Within ωB97X-D3(BJ), gaseous TiCl4(SMe2)⁻ (doublet, anion of: tetrachloro(dimethyl sulfide)titanium) is found to have a highest chlorine atomic spin population (Hirshfeld) of 0.03 and a Hirshfeld spin population on the dimethyl sulfide ligand of 0.01.